Calculated properties

triclinic W2SSe3 (P-1, #2) by r²SCAN+rVV10 → volume 21 Å³/atom